r2SCAN run on amorphous In-Ga-Zn oxide (In:Ga:Zn = 2:3:1), O atom (bonded to 1 In and 2 Ga; 3.82 Å from the defect) at an O vacancy holding one H (charge +1; as H on metal; the missing O was bonded to 3 In; nearest metals In at 2.0 Å, In at 2.1 Å, In at 2.4 Å, Ga at 3.1 Å and Zn at 3.3 Å) (remark: not checked against measurements; a learned potential made the glass; without the cell's charged background, about 0.2 eV higher per unit of positive charge; with the core hole its sign may differ) finished: ΔE_B(O 1s, initial state) with respect to the pristine-film O average = 0.25 eV, initial-state ΔBE(O 1s) vs. the same atom without the defect = 0.00 eV
r2SCAN run on amorphous In-Ga-O with In:Ga = 1:1, O atom (bonded to 2 In and 1 Ga; 2.99 Å from the defect) at an O vacancy (charge 0; the missing O was bonded to 3 Ga; nearest metals Ga at 1.4 Å, Ga at 1.9 Å, Ga at 2.3 Å, In at 3.4 Å and Ga at 3.7 Å) (remark: not checked against measurements; a learned potential made the glass; with the core hole its sign may differ) finished: ΔE_B(O 1s, initial state) with respect to the pristine-film O average = -0.41 eV, initial-state ΔBE(O 1s) vs. the same atom without the defect = -0.20 eV
r2SCAN run on non-crystalline In–Ga–Zn oxide with [In]:[Ga]:[Zn] = 3:2:1, O atom (bonded to 4 In; 3.20 Å from the defect) at an O vacancy holding two H (charge +2; as one H on metal and a hydroxyl; the missing O was bonded to 2 In and 1 Ga; nearest metals In at 2.0 Å, In at 2.1 Å, Ga at 2.8 Å, Ga at 3.0 Å and Ga at 3.4 Å) (remark: not checked against measurements; a learned potential made the glass; without the cell's charged background, about 0.2 eV higher per unit of positive charge; with the core hole its sign may differ) finished: ΔE_B(O 1s, initial state) with respect to the pristine-film O average = 0.10 eV, initial-state ΔBE(O 1s) vs. the same atom without the defect = 0.11 eV
r2SCAN run on amorphous In-Zn-O with In:Zn = 1:5, O atom (of a hydroxyl; neighbours Zn at 1.97 Å (which has 4 O), Zn at 2.01 Å (4 O), Zn at 2.06 Å (4 O); H at 1.006 Å; 1.01 Å from the defect) at interstitial H (charge +1; as a hydroxyl; nearest metals Zn at 2.2 Å, Zn at 2.3 Å, Zn at 2.4 Å, Zn at 2.5 Å and Zn at 2.6 Å) (remark: not checked against measurements; a learned potential made the glass; without the cell's charged background, about 0.2 eV higher per unit of positive charge; with the core hole its sign may differ) finished: ΔE_B(O 1s, initial state) with respect to the pristine-film O average = 1.01 eV, initial-state ΔBE(O 1s) vs. the same atom without the defect = 1.20 eV
r2SCAN run on amorphous In-Zn-O with In:Zn = 1:2, O atom (bonded to 2 In and 1 Zn; to 2 In and 2 Zn without the defect; 3.86 Å from the defect) at an O vacancy (charge +2; the missing O was bonded to 2 In and 1 Zn; nearest metals In at 2.1 Å, Zn at 2.2 Å, In at 2.3 Å, Zn at 2.6 Å and Zn at 3.2 Å) (remark: not checked against measurements; a learned potential made the glass; without the cell's charged background, about 0.2 eV higher per unit of positive charge; with the core hole its sign may differ) finished: ΔE_B(O 1s, initial state) with respect to the pristine-film O average = -0.48 eV, initial-state ΔBE(O 1s) vs. the same atom without the defect = -0.02 eV
r2SCAN run on amorphous In-Ga-Zn oxide (In:Ga:Zn = 2:1:3), O atom (bonded to 3 In and 1 Zn; 2.62 Å from the defect) at interstitial H (charge -1; as a hydroxyl; nearest metals Zn at 2.5 Å, In at 2.5 Å, Zn at 2.5 Å, Zn at 2.6 Å and In at 2.7 Å) (remark: not checked against measurements; a learned potential made the glass; it may ionize in a larger cell; metals trap two of the electrons, and in HSE06 such forms are almost never as stable as charge +1; without the cell's charged background, about 0.2 eV higher per unit of positive charge; with the core hole its sign may differ) finished: ΔE_B(O 1s, initial state) with respect to the pristine-film O average = 0.03 eV, initial-state ΔBE(O 1s) vs. the same atom without the defect = -0.05 eV
r2SCAN run on amorphous In-Zn-O with In:Zn = 1:3, O atom (of a hydroxyl; neighbours Zn at 2.03 Å (which has 5 O), Zn at 2.19 Å (3 O), Zn at 2.19 Å (5 O); H at 0.977 Å; 0.98 Å from the defect) at interstitial H (charge -1; as a hydroxyl; nearest metals Zn at 2.5 Å, Zn at 2.6 Å, Zn at 2.7 Å, Zn at 2.7 Å and Zn at 2.8 Å) (remark: not checked against measurements; a learned potential made the glass; it may ionize in a larger cell; metals trap two of the electrons, and in HSE06 such forms are almost never as stable as charge +1; includes a lasting rearrangement of the glass; without the cell's charged background, about 0.2 eV higher per unit of positive charge; with the core hole its sign may differ) finished: ΔE_B(O 1s, initial state) with respect to the pristine-film O average = 0.43 eV, initial-state ΔBE(O 1s) vs. the same atom without the defect = 0.13 eV
r2SCAN run on amorphous InGaZnO4, O atom (bonded to 1 In, 1 Ga and 1 Zn; 3.30 Å from the defect) at an O vacancy (charge +2; the missing O was bonded to 1 In, 1 Ga and 2 Zn; nearest metals Zn at 2.2 Å, Zn at 2.4 Å, Ga at 2.5 Å, In at 2.6 Å and Ga at 3.5 Å) (remark: not checked against measurements; a learned potential made the glass; without the cell's charged background, about 0.2 eV higher per unit of positive charge; with the core hole its sign may differ) finished: ΔE_B(O 1s, initial state) with respect to the pristine-film O average = 0.29 eV, initial-state ΔBE(O 1s) vs. the same atom without the defect = 0.11 eV
r2SCAN run on amorphous In-Ga-Zn oxide (In:Ga:Zn = 1:3:6), O atom (bonded to 1 In, 1 Ga and 2 Zn; 3.31 Å from the defect) at an O vacancy holding one H (charge +1; as H on metal; the missing O was bonded to 4 Zn; nearest metals Zn at 1.8 Å, Zn at 2.1 Å, Zn at 2.7 Å, Zn at 2.8 Å and Ga at 3.5 Å) (remark: not checked against measurements; a learned potential made the glass; without the cell's charged background, about 0.2 eV higher per unit of positive charge; with the core hole its sign may differ) finished: ΔE_B(O 1s, initial state) with respect to the pristine-film O average = 0.29 eV, initial-state ΔBE(O 1s) vs. the same atom without the defect = -0.01 eV
r2SCAN run on amorphous Ga-Zn-O with Ga:Zn = 2:1, O atom (bonded to 2 Ga and 1 Zn; 3.52 Å from the defect) at an O vacancy holding one H (charge -1; as H on metal; the missing O was bonded to 2 Ga and 1 Zn; nearest metals Ga at 1.6 Å, Zn at 1.8 Å, Ga at 3.1 Å, Zn at 3.4 Å and Ga at 3.5 Å) (remark: not checked against measurements; a learned potential made the glass; metals trap two of the electrons; without the cell's charged background, about 0.2 eV higher per unit of positive charge; with the core hole its sign may differ) finished: ΔE_B(O 1s, initial state) with respect to the pristine-film O average = -0.25 eV, initial-state ΔBE(O 1s) vs. the same atom without the defect = 0.20 eV
r2SCAN run on amorphous Ga-Zn oxide (Ga:Zn = 5:1), O atom (bonded to 3 Ga; to 2 Ga without the defect; 3.24 Å from the defect) at interstitial H (charge +1; as a hydroxyl; nearest metals Ga at 2.5 Å, Ga at 2.6 Å, Ga at 2.6 Å, Ga at 2.7 Å and Ga at 3.3 Å) (remark: not checked against measurements; a learned potential made the glass; includes a lasting rearrangement of the glass; without the cell's charged background, about 0.2 eV higher per unit of positive charge; with the core hole its sign may differ) finished: ΔE_B(O 1s, initial state) with respect to the pristine-film O average = 0.30 eV, initial-state ΔBE(O 1s) vs. the same atom without the defect = 0.76 eV
r2SCAN run on amorphous In-Ga-Zn oxide (In:Ga:Zn = 3:1:1), O atom (bonded to 3 In; 2.76 Å from the defect) at interstitial H (charge -1; as H on metal; nearest metals Zn at 1.6 Å, In at 1.9 Å, In at 2.3 Å, Zn at 3.0 Å and Zn at 3.5 Å) (remark: not checked against measurements; a learned potential made the glass; usually not the lowest form at this charge; without the cell's charged background, about 0.2 eV higher per unit of positive charge; with the core hole its sign may differ) finished: ΔE_B(O 1s, initial state) with respect to the pristine-film O average = -0.50 eV, initial-state ΔBE(O 1s) vs. the same atom without the defect = -0.01 eV
r2SCAN run on amorphous In-Ga-Zn oxide (In:Ga:Zn = 4:2:3), O atom (bonded to 1 In and 2 Ga; 2.92 Å from the defect) at an O vacancy holding one H (charge -1; as H on metal; the missing O was bonded to 2 In and 2 Zn; nearest metals In at 1.7 Å, In at 2.1 Å, Zn at 2.3 Å, Zn at 2.3 Å and In at 3.2 Å) (remark: not checked against measurements; a learned potential made the glass; metals trap two of the electrons, and in HSE06 such forms are almost never as stable as charge +1; without the cell's charged background, about 0.2 eV higher per unit of positive charge; with the core hole its sign may differ) finished: ΔE_B(O 1s, initial state) with respect to the pristine-film O average = 0.04 eV, initial-state ΔBE(O 1s) vs. the same atom without the defect = -0.33 eV
r2SCAN run on amorphous-phase Ga2O3, O atom (bonded to 3 Ga; 3.29 Å from the defect) at an O vacancy (charge +2; the missing O was bonded to 3 Ga; nearest metals Ga at 2.0 Å, Ga at 2.2 Å, Ga at 2.6 Å, Ga at 3.1 Å and Ga at 3.4 Å) (remark: not checked against measurements; a learned potential made the glass; without the cell's charged background, about 0.2 eV higher per unit of positive charge; with the core hole its sign may differ) finished: ΔE_B(O 1s, initial state) with respect to the pristine-film O average = 0.29 eV, initial-state ΔBE(O 1s) vs. the same atom without the defect = 0.11 eV
r2SCAN run on non-crystalline In–Ga–Zn oxide with [In]:[Ga]:[Zn] = 1:4:1, O atom (bonded to 3 Ga; 3.14 Å from the defect) at an O vacancy holding one H (charge -1; as H on metal; the missing O was bonded to 1 In, 1 Ga and 1 Zn; nearest metals Ga at 1.7 Å, In at 2.0 Å, Zn at 2.2 Å, Ga at 3.2 Å and Ga at 3.7 Å) (remark: not checked against measurements; a learned potential made the glass; metals trap two of the electrons, and in HSE06 such forms are almost never as stable as charge +1; without the cell's charged background, about 0.2 eV higher per unit of positive charge; with the core hole its sign may differ) finished: ΔE_B(O 1s, initial state) with respect to the pristine-film O average = -0.12 eV, initial-state ΔBE(O 1s) vs. the same atom without the defect = 0.17 eV
r2SCAN run on amorphous In-Zn-O with In:Zn = 1:1, O atom (bonded to 2 In and 2 Zn; 2.83 Å from the defect) at interstitial H (charge +1; as a hydroxyl; nearest metals In at 2.6 Å, In at 2.7 Å, In at 2.8 Å, Zn at 3.0 Å and In at 3.1 Å) (remark: not checked against measurements; a learned potential made the glass; without the cell's charged background, about 0.2 eV higher per unit of positive charge; with the core hole its sign may differ) finished: ΔE_B(O 1s, initial state) with respect to the pristine-film O average = 0.25 eV, initial-state ΔBE(O 1s) vs. the same atom without the defect = -0.01 eV
r2SCAN run on amorphous In-Ga oxide (In:Ga = 1:2), O atom (bonded to 2 In and 1 Ga; 3.81 Å from the defect) at an O vacancy holding one H (charge -1; as H on metal; the missing O was bonded to 2 Ga; nearest metals Ga at 1.4 Å, Ga at 1.7 Å, Ga at 2.6 Å, In at 2.9 Å and In at 3.5 Å) (remark: not checked against measurements; a learned potential made the glass; metals trap two of the electrons, and in HSE06 such forms are almost never as stable as charge +1; without the cell's charged background, about 0.2 eV higher per unit of positive charge; with the core hole its sign may differ) finished: ΔE_B(O 1s, initial state) with respect to the pristine-film O average = -0.23 eV, initial-state ΔBE(O 1s) vs. the same atom without the defect = -0.06 eV
r2SCAN run on non-crystalline In–Ga–Zn oxide with [In]:[Ga]:[Zn] = 10:1:1, O atom (bonded to 4 In; to 3 In without the defect; 3.32 Å from the defect) at an O vacancy holding one H (charge +1; as H on metal; the missing O was bonded to 2 In and 1 Ga; nearest metals Ga at 2.0 Å, In at 2.3 Å, In at 2.7 Å, Zn at 3.7 Å and Ga at 3.8 Å) (remark: not checked against measurements; a learned potential made the glass; without the cell's charged background, about 0.2 eV higher per unit of positive charge; with the core hole its sign may differ) finished: ΔE_B(O 1s, initial state) with respect to the pristine-film O average = -0.35 eV, initial-state ΔBE(O 1s) vs. the same atom without the defect = -0.03 eV
r2SCAN run on amorphous In-Zn-O with In:Zn = 5:1, O atom (bonded to 3 In; 2.68 Å from the defect) at interstitial H (charge -1; as a hydroxyl; nearest metals In at 2.5 Å, In at 2.6 Å, In at 2.6 Å, In at 2.8 Å and In at 2.9 Å) (remark: not checked against measurements; a learned potential made the glass; it may ionize in a larger cell; metals trap two of the electrons, and in HSE06 such forms are almost never as stable as charge +1; without the cell's charged background, about 0.2 eV higher per unit of positive charge; with the core hole its sign may differ) finished: ΔE_B(O 1s, initial state) with respect to the pristine-film O average = -0.42 eV, initial-state ΔBE(O 1s) vs. the same atom without the defect = 0.09 eV
r2SCAN run on amorphous Ga-Zn oxide (Ga:Zn = 1:2), O atom (bonded to 1 Ga and 2 Zn; 3.15 Å from the defect) at an O vacancy holding one H (charge +1; as H on metal; the missing O was bonded to 1 Ga and 2 Zn; nearest metals Ga at 1.8 Å, Zn at 1.9 Å, Zn at 2.4 Å, Zn at 3.3 Å and Zn at 3.4 Å) (remark: not checked against measurements; a learned potential made the glass; without the cell's charged background, about 0.2 eV higher per unit of positive charge; with the core hole its sign may differ) finished: ΔE_B(O 1s, initial state) with respect to the pristine-film O average = 0.43 eV, initial-state ΔBE(O 1s) vs. the same atom without the defect = 0.33 eV
r2SCAN run on amorphous In-Zn-O with In:Zn = 2:1, O atom (neighbours In at 2.11 Å (which has 6 O), In at 2.11 Å (4 O), In at 2.12 Å (5 O), In at 2.44 Å (6 O); 2.63 Å from the defect) at interstitial H (charge -1; as H on metal; nearest metals In at 1.8 Å, In at 1.9 Å, In at 3.0 Å, In at 3.4 Å and Zn at 3.7 Å) (remark: not checked against measurements; a learned potential made the glass; usually not the lowest form at this charge; includes a lasting rearrangement of the glass; without the cell's charged background, about 0.2 eV higher per unit of positive charge; with the core hole its sign may differ) finished: ΔE_B(O 1s, initial state) with respect to the pristine-film O average = 0.11 eV, initial-state ΔBE(O 1s) vs. the same atom without the defect = 0.50 eV
r2SCAN run on amorphous In-Ga-O with In:Ga = 3:1, O atom (bonded to 4 In; 3.24 Å from the defect) at an O vacancy holding one H (charge -1; as H on metal; the missing O was bonded to 3 In and 1 Ga; nearest metals Ga at 1.7 Å, In at 1.9 Å, In at 2.4 Å, In at 2.5 Å and In at 3.6 Å) (remark: not checked against measurements; a learned potential made the glass; it may ionize in a larger cell; metals trap two of the electrons, and in HSE06 such forms are almost never as stable as charge +1; without the cell's charged background, about 0.2 eV higher per unit of positive charge; with the core hole its sign may differ) finished: ΔE_B(O 1s, initial state) with respect to the pristine-film O average = -0.10 eV, initial-state ΔBE(O 1s) vs. the same atom without the defect = -0.07 eV
r2SCAN run on non-crystalline In–Ga–Zn oxide with [In]:[Ga]:[Zn] = 1:2:1, O atom (bonded to 1 In, 1 Ga and 1 Zn; 2.70 Å from the defect) at an O vacancy (charge +2; the missing O was bonded to 1 In, 2 Ga and 1 Zn; nearest metals In at 2.2 Å, Ga at 2.3 Å, Ga at 2.3 Å, Zn at 2.4 Å and Ga at 3.2 Å) (remark: not checked against measurements; a learned potential made the glass; includes a lasting rearrangement of the glass; without the cell's charged background, about 0.2 eV higher per unit of positive charge; with the core hole its sign may differ) finished: ΔE_B(O 1s, initial state) with respect to the pristine-film O average = 0.62 eV, initial-state ΔBE(O 1s) vs. the same atom without the defect = 0.65 eV
r2SCAN run on amorphous Ga-Zn oxide (Ga:Zn = 1:5), O atom (bonded to 1 Ga and 2 Zn; 2.88 Å from the defect) at an O vacancy holding two H (charge 0; as two H on metals; the missing O was bonded to 4 Zn; nearest metals Zn at 1.6 Å, Zn at 2.1 Å, Zn at 2.1 Å, Zn at 2.7 Å and Zn at 3.5 Å) (remark: not checked against measurements; a learned potential made the glass; includes a lasting rearrangement of the glass; with the core hole its sign may differ) finished: ΔE_B(O 1s, initial state) with respect to the pristine-film O average = -0.16 eV, initial-state ΔBE(O 1s) vs. the same atom without the defect = 0.22 eV
r2SCAN run on amorphous In-Ga-Zn oxide (In:Ga:Zn = 3:1:2), O atom (bonded to 1 In and 2 Zn; 2.71 Å from the defect) at an O vacancy holding one H (charge -1; as H on metal; the missing O was bonded to 3 In and 1 Ga; nearest metals In at 2.0 Å, Ga at 2.1 Å, In at 2.2 Å, In at 2.2 Å and Zn at 3.3 Å) (remark: not checked against measurements; a learned potential made the glass; it may ionize in a larger cell; metals trap two of the electrons, and in HSE06 such forms are almost never as stable as charge +1; without the cell's charged background, about 0.2 eV higher per unit of positive charge; with the core hole its sign may differ) finished: ΔE_B(O 1s, initial state) with respect to the pristine-film O average = -0.32 eV, initial-state ΔBE(O 1s) vs. the same atom without the defect = 0.00 eV
r2SCAN run on non-crystalline In–Ga–Zn oxide with [In]:[Ga]:[Zn] = 1:3:2, O atom (bonded to 1 In, 2 Ga and 1 Zn; to 1 In, 1 Ga and 1 Zn without the defect; 2.48 Å from the defect) at an O vacancy holding one H (charge -1; as H on metal; the missing O was bonded to 2 Ga and 1 Zn; nearest metals Ga at 1.5 Å, Ga at 1.6 Å, Zn at 2.0 Å, Ga at 3.5 Å and Zn at 3.5 Å) (remark: not checked against measurements; a learned potential made the glass; metals trap two of the electrons, and in HSE06 such forms are almost never as stable as charge +1; without the cell's charged background, about 0.2 eV higher per unit of positive charge; with the core hole its sign may differ) finished: ΔE_B(O 1s, initial state) with respect to the pristine-film O average = -0.10 eV, initial-state ΔBE(O 1s) vs. the same atom without the defect = -0.20 eV
r2SCAN run on amorphous In-Ga oxide (In:Ga = 2:1), O atom (bonded to 2 In and 1 Ga; 3.07 Å from the defect) at interstitial H (charge -1; as a hydroxyl; nearest metals In at 2.5 Å, Ga at 2.7 Å, In at 2.8 Å, In at 2.8 Å and Ga at 2.9 Å) (remark: not checked against measurements; a learned potential made the glass; it may ionize in a larger cell; metals trap two of the electrons, and in HSE06 such forms are almost never as stable as charge +1; includes a lasting rearrangement of the glass; without the cell's charged background, about 0.2 eV higher per unit of positive charge; with the core hole its sign may differ) finished: ΔE_B(O 1s, initial state) with respect to the pristine-film O average = -0.87 eV, initial-state ΔBE(O 1s) vs. the same atom without the defect = -0.76 eV
r2SCAN run on amorphous In-Ga-Zn oxide (In:Ga:Zn = 1:1:2), O atom (bonded to 2 Ga and 1 Zn; 3.10 Å from the defect) at an O vacancy (charge +2; the missing O was bonded to 2 Ga and 1 Zn; nearest metals Zn at 2.6 Å, Ga at 2.9 Å, Ga at 3.0 Å, Zn at 3.1 Å and Zn at 3.2 Å) (remark: not checked against measurements; a learned potential made the glass; includes a lasting rearrangement of the glass; without the cell's charged background, about 0.2 eV higher per unit of positive charge; with the core hole its sign may differ) finished: ΔE_B(O 1s, initial state) with respect to the pristine-film O average = 0.22 eV, initial-state ΔBE(O 1s) vs. the same atom without the defect = 0.00 eV
r2SCAN run on non-crystalline In–Ga–Zn oxide with [In]:[Ga]:[Zn] = 5:1:6, O atom (bonded to 3 In and 1 Zn; 3.60 Å from the defect) at an O vacancy holding one H (charge +1; as H on metal; the missing O was bonded to 2 In and 2 Zn; nearest metals In at 1.8 Å, In at 2.1 Å, Zn at 2.4 Å, Zn at 2.7 Å and Zn at 2.9 Å) (remark: not checked against measurements; a learned potential made the glass; includes a lasting rearrangement of the glass; without the cell's charged background, about 0.2 eV higher per unit of positive charge; with the core hole its sign may differ) finished: ΔE_B(O 1s, initial state) with respect to the pristine-film O average = 0.02 eV, initial-state ΔBE(O 1s) vs. the same atom without the defect = 0.06 eV